Computed values

Crystal; Symmetry; Case; Method; Remark; Result
C interstitial in an Ru(0001)/amorphous Al₂O₃/Ru(0001) stack; -; interface 1, 1.1 Å from the electrode's surface plane, 10.5×10¹³ /cm²; PBEsol; "one site in one model; not checked against measurements"; formation energy at the electrode's Fermi level (against graphite) 0.27 eV
bare Ni(111); -; ordered monolayer of the carboxylic acid C9H18O2 (R-COOH → RCOO* + ½ H2, R = octyl), 5.5 molecules per nm², 2 per cell; BEEF-vdW on rev-vdW-DF2 geometries; "not checked against measurements; uncertain by about 0.2 μB"; change in the ferromagnetic slab's spin magnetic moment on monolayer formation 0.2 μB per molecule
(0001)-oriented β-Si₃N₄ with surface concentrations of 6.0 × 10¹⁴ NH₂/cm² and 6.0 × 10¹⁴ NH/cm²; -; "C atom (in C12H29N3Ta; bonded to N and 3 C) of the adsorbed product of the step N-H* + Ta(NtBu)(NEt2)3 → N-Ta(NtBu)(NEt2)2* + HNEt2, coverage 0.67 × 10¹⁴ cm⁻²"; HSE06 ΔSCF on r2SCAN+rVV10 geometries; "not checked against measurements; the product may have lower forms"; core-level C 1s binding-energy shift (relative to C bonded to N and 3 C in gaseous Ta(NtBu)(NEt2)3) -0.69 eV
molybdenite (molybdenum disulphide); P6₃/mmc, no. 194; N_S, 2H polytype, at the measured lattice, charge -1, C3v symmetry, local vibrational mode: the 2nd highest of 3, 2-fold degenerate; HSE06; -; harmonic vibrational frequency 557 1/cm
α-cristobalite SiO₂(101) slab bearing 4.9 single silanols (≡Si-OH) per square nanometer of surface; -; "band of the skeletal bend at Si bonded to four O (mixed with the Si-O stretch of O bonded to C and Si; torsion of OH bonded to Si; one mode per cell) at the reacting site after the step O-H* + Si(nPr)(OMe)3 → O-Si(OMe)3* + C3H8, 1.6 nm² per periodic cell"; r2SCAN+rVV10; "not checked against measurements; the product may have lower forms"; infrared intensity per cell for polarization perpendicular to the surface 1.3 km/mol
polar orthorhombic (Pca21) Hf0.5Zr0.5O2 with Sc on 3.12% of the cation sites and H on 1.56% of the anion sites; -; stress-free, one quasi-random Zr16Hf15ScO63H cell, uniform polarization reversal with oxygen crossing the cation planes, through Pbcm; PBEsol; not checked against measurements; "ferroelectric switching barrier 147.4 meV per formula unit; E_reversed − E_initial (dopants fixed in place) 0.5 meV per formula unit; P_s along c (ΔP/2) 66.4 μC/cm2"
ordered Hf₀.₅Zr₀.₅O₂; Pc, no. 7; V_O–Ga_Hf center, polar orthorhombic phase, Hf and Zr in alternate (001) planes, charge -3, on the O site with 2 Hf at 2.04 to 2.14 Å and 1 Zr at 2.17 Å, atom: Ga with 2 O at 1.99 to 2.05 Å, 1 Hf at 2.81 Å and 1 Zr at 2.90 Å, part of the defect; r2SCAN ΔSCF; such values missed their lab check, which had only other elements; "Ga 2p BE shift referenced to the gallium-on-hafnium defect with charge -1 -1.67 eV; initial-state Ga 2p binding-energy shift with respect to the Ga_Hf defect with charge -1 -0.70 eV; final-state contribution to the Ga 2p core-level shift relative to Ga on the Hf site in charge state -1 -0.97 eV"
cubic yttria; Ia3̄, no. 206; Bi_Y, Y site, CN = 6 (O), d_avg = 2.28 Å, M = 1 μB (q = -1), 0 μB (q = -2), metastable at q = -1; HSE06; "one charge is never the lowest (negative U); the host also self-traps holes; such barriers missed their lab check, and real ones can be far lower"; Marcus activation energy for hole capture by the defect in charge state -2 2.27 eV
(100) HfF₄ surface; -; "ligand transfer F* + Al(CH3)3 → CH3* + AlF(CH3)2, which hands CH3 to a top Hf atom (originally bonded to 6 F; already with 2 CH3 in place of as many F), 1.52 nm² slab cell"; ωB97M-V//r2SCAN+rVV10; "r2SCAN+rVV10 missed its lab check on barriers; a higher saddle may lie on the way; a lower path may exist; the barrier may be largely the molecule's release from another site; the ligand ends on another atom; the product has a lower form; the saddle covers only part of the step; the saddle may be that of another motion"; E_a,overall (largest rise from any state to a later one, incl. desorption) 2.74 eV
Cu(Me-amd) adsorbed on Al-terminated θ-CuAl2(001) precovered with 15.7 Al per nm²; -; 1.46 nm² cell, Me-amd: N,N'-dimethylacetamidinate; r2SCAN+rVV10//rev-vdW-DF2; "the same calculation in rev-vdW-DF2 missed its lab check on clean surfaces; the surface itself rearranges; an adsorbed state may be short-lived"; E_ads (negative if bound) -5.43 eV
clean (111) surface of platinum; -; band of the Mo-O stretch of O bonded to Mo (one mode per cell) at the reacting site after the step MoO2Cl2 → MoOCl2* + O*, 1.1 nm² per periodic cell; r2SCAN+rVV10; "not checked against measurements; the product may have lower forms"; infrared intensity per cell for polarization perpendicular to the surface 20 km/mol
w-aluminum nitride; -; O_N–Hf_Al center, spin-1/2 center with charge +1 and roughly C1 symmetry; HSE06; -; "sum of Al atomic spin populations 0.32 electrons; sum of Hf atomic spin populations 0.35 electrons; sum of N atomic spin populations 0.24 electrons; sum of O atomic spin populations 0.09 electrons"
aqueous cleavage of the Si-Si bond of Si(OH)₃-SiH₂BH₃⁻ (a cluster model of boron-doped silicon) by HF₂⁻; -; 1 M etchant, 3 more waters treated explicitly, associative channel, distinct from the lowest-lying path found; ωB97M-V/C-PCM//B3LYP-D4; "this method missed its lab check; continuum solvation is poor at so high a charge"; Gibbs free energy of activation ΔG‡ at 25 °C for the greatest climb from the reactants or any previously reached minimum 122.6 kJ/mol
gas-phase dissociation PtCpMe3 → PtCpMe2 + CH3; -; -; PBE0-D3(BJ)//ωB97X-D3(BJ); not checked against measurements; ΔE_diss(0 K) 2.17 eV
gaseous IrH2Cl; -; name: chlorodihydridoiridium; binary-encounter-Bethe (BEB) theory on G0W0 levels//ωB97X-D3(BJ); not checked against measurements; "maximum total electron-impact ionization cross section 11.6 Å²; peak position of the electron-impact ionization cross section 68 eV"
zincblende aluminum arsenide; F4̄3m, no. 216; V_As–C_As center, charge 0, Cs symmetry, local vibrational mode: the highest of 11 found about its light atoms, mainly a stretch of Al-C; r²SCAN; the defect has a further local mode, which wasn't calculated; "KE(defect C)/KE(mode) 0.80; fractional contribution to the kinetic energy of the mode from one aluminum atom located 1.96 Å from the defect carbon 0.16; displacement angle θ relative to ⟨111⟩ (defect C) 25 °"
bare hexagonal La2O3(0001); -; band of the antisymmetric La-O stretch of O bonded to three La and Si (2 modes per cell) at the reacting site after the step SiMe3(NMe2) → SiMe3* + NMe2*, 1.2 nm² cell; r2SCAN+rVV10; the product may have lower forms; "mean internuclear distance r of the bonds taking part in the stretch 2.635 Å; axial component of the bond's Cartesian interatomic force constant 0.4 eV/Å²"
CH3CHOH adsorbed on Ru(0001) precovered with 9.8 CO per nm²; -; 1.02 nm² cell; RPBE//rev-vdW-DF2; "the same calculation in rev-vdW-DF2 missed its lab check on clean surfaces; includes a transfer of charge that depends on the cell, and is probably overstated"; formation energy (gas-phase references: CH₄, H₂O, H₂) 2.36 eV
adsorbate-free InP(110); -; etch step CF4(g) → CF3 (on 1 P) + F (on 1 In) (CF4 breaking its C-F bond), 1.47 nm² slab cell; transition-state theory on HSE06-D3(BJ)//r2SCAN+rVV10; not checked against measurements; "log10 of the rate per empty site in s⁻¹ for gas-phase reactant at 1 Torr crossing the barrier at 25 °C -42.0; log10 of the rate per empty site in s⁻¹ for gas-phase reactant at 1 Torr crossing the barrier at 250 °C -22.7; log10 of the rate per empty site in s⁻¹ for gas-phase reactant at 1 Torr crossing the barrier at 600 °C -12.2; log10 of the rate coefficient in s⁻¹ for crossing the activation barrier from the adsorbed state, 25 °C -34.7; log10 of the rate coefficient in s⁻¹ for crossing the activation barrier from the adsorbed state, 250 °C -14.5"
gaseous AgO; -; name: silver monoxide; binary-encounter-Bethe (BEB) theory on Hartree-Fock orbitals with an ωB97M-V threshold; not checked against measurements; Maxwellian EII rate coefficient at kT_e = 2 eV 1.9e-16 m³/s
reaction MoCp(CO)2(NO)* → MoCp(CO)2* + NO* on Mo(321) precovered with 10.8 NH per nm²; -; slab cell with a surface area of 1.67 nm²; optB88-vdW//rev-vdW-DF2; "the same calculation in rev-vdW-DF2 missed its lab check on clean surfaces' barriers; the barrier may be far too high, as the path may not begin at the reactant's lowest pose; only an estimate, as no saddle converged"; transition-state energy relative to the gas-phase reactant -0.59 eV
rutile tin dioxide; -; Mg_Sn, -1 charge state with 1 unpaired spin, without phonon-carrier scattering, isotropic average; PBEsol (partly with r2SCAN force constants) + T-matrix and Boltzmann transport; "the same calculation in r2SCAN missed its lab check on dopants that give free carriers; the defect's scattering is probably a little low; leaves out scattering by the defect's spin or reorientation; the change in the bonds probably reaches beyond the atoms calculated; sensitive to a small gap between the defect's levels"; "defect density required to reduce the lattice thermal conductivity by 10% at 300 K 2.1e+19 cm⁻³; defect density required to reduce the lattice thermal conductivity by 50% at 300 K 3e+20 cm⁻³"
the gas-phase protolysis Al(CH3CH(CH3)O)(CH3)2 + PH3 → Al(CH3)2(PH2) + CH3CH(CH3)OH; -; -; PW6B95-D3(BJ)//ωB97X-D3(BJ); "the same calculation in ωB97M-V missed its lab check on activation energies; the saddle lies below the separated products"; ΔH‡ (298 K, singlet path, vs. separated reactants) 67.4 kJ/mol
amorphous In-Ga-Zn oxide (In:Ga:Zn = 1:1:4); -; "O atom (bonded to 4 Zn; 2.90 Å from the defect) at interstitial H (charge -1; as H on metal; nearest metals Zn at 1.6 Å, Zn at 1.7 Å, In at 2.9 Å, In at 2.9 Å and Zn at 3.0 Å)"; r²SCAN; "such values missed their lab check; a learned potential made the glass; usually not the lowest form at this charge"; "¹⁷O QCC (C_Q) 1.98 MHz; EFG asymmetry parameter η 0.78"
InGaZnO4; P2/m; Li on Zn's site next to N on O's site, with its cations ordered, on the O site with 2 Ga + 2 Zn neighbours at a mean 2.03 Å, net spin 1 μB at charge +1 and 0 μB at charge 0; r2SCAN + one-dimensional multiphonon theory with HSE06 coupling; "one charge is never the lowest (negative U); the spin is unsure; from an extrapolated curve; such values missed their lab check badly, and real capture can be far faster"; hole-capture cross section of the 0 charge state at 300 K, direct multiphonon process 3.5e-15 cm²
cleavage of the Ge–Ge bond in the Ge cluster model Ge(OH)₂F-GeH₃ by aqueous OH⁻; -; extra explicit waters: 3, etchant: 1 M, mechanism: associative; r2SCAN-D4/SMD//B3LYP-D4; "this method missed its lab check; the change with temperature is unreliable; ωB97M-V's barriers for Ge and SiGe are far above those from measured etch rates"; log₁₀(k_TST/s⁻¹) per bond (80 °C, [etchant] = 1 M) -0.2
rhombohedral bismuth(III) selenide; -; Cu_Bi; DD-RSH-CAM; -; "nearest-neighbour Cu–Se distance, charge state -1 2.57 Å; Cu off-site displacement, q = -1 0.17 Å; nearest-neighbour Cu–Se distance, charge state -2 2.44 Å; Cu off-site displacement, q = -2 1.10 Å"
4H-SiC; P63mc; Rh on Si's site, 4H polytype, charge -2, spin 3/2, on the hexagonal site of Si, about C3v symmetry, nucleus: C with 3 Si at 1.82 Å and 1 Rh at 2.07 Å, 2.07 Å from the atom with the most spin, mean of 3 alike; HSE06; -; "¹³C Fermi contact term a 3.46 MHz; ¹³C anisotropic hyperfine parameter b (A∥ = a + 2b) 3.90 MHz; Voronoi spin population of the atom 0.179 electrons; N_s↑ − N_s↓ in the atom's PAW sphere 0.004 electrons; p-orbital spin population in the atom's PAW sphere 0.072 electrons"
neutral aqueous hydrolysis of NbO(OH)₂–ONbO(OH)₂ (a cluster mimicking Nb₂O₅) at the Nb–O bond; -; 3 extra explicit H2O, pure water, hydrolysis reaction; ωB97M-V/C-PCM//B3LYP-D4; "this method missed its lab check; the metal has fewer neighbors than in many solids, so may react far more easily than its film; the metal may hold too few waters; ωB97M-V's barriers on metals are below measured ones; forms with a further bridge, which can be much lower, were left out"; "Gibbs free energy of activation ΔG‡ at 25 °C for the greatest climb from the reactants or any previously reached minimum 50.3 kJ/mol; log10 of the Eyring rate constant per bond (s⁻¹) in pure water at 25 °C 4.0"
amorphous phase of In-Ga-Zn-O with 5:1:6 cation stoichiometry; -; "O atom (bonded to 4 Zn; 3.23 Å from the defect) at an O vacancy (charge +2; the missing O was bonded to 2 In and 2 Zn; nearest metals Zn at 2.1 Å, In at 2.2 Å, In at 2.6 Å, Zn at 2.8 Å and Zn at 3.1 Å)"; LAK on r2SCAN geometries; "such values missed their lab check; a learned potential made the glass; the sign means little, as η is near 1"; ¹⁷O QCC (C_Q) -3.06 MHz
Zn4SeS3; P-43m; Bi on Zn's site, an ordered alloy, in the growth that favours it most, with chemical potentials relative to the elements of 0 eV for Bi and -0.99 eV for Zn; r2SCAN with HSE06 band edges; "not converged with the cell's size; not checked against measurements"; "charge-state +2 formation energy (E_F at the VB maximum) 0.16 eV; charge-state +1 formation energy (E_F at the VB maximum) 0.14 eV; charge-state -1 formation energy (E_F at the VB maximum) 5.19 eV; charge-state -2 formation energy (E_F at the VB maximum) 8.57 eV; charge-state -3 formation energy (E_F at the VB maximum) 11.87 eV; formation energy ΔE_f with the Fermi level at the center of the bandgap 1.66 eV"
fluorinated anatase-phase TiO₂(101) with 5.2 and 5.2 nm⁻² of terminal and bridging F respectively, after replacing 5.2 nm⁻² O by 2 F each; -; reaction O(surface) + F2(g) → 2 F(surface) + 1/2 O2(g), 1.16 nm² slab cell; RPBE//r2SCAN+rVV10; "not checked against measurements; a rebuilt layer, which a real surface needn't reach"; mean reaction energy between zero coverage and this coverage -4.00 eV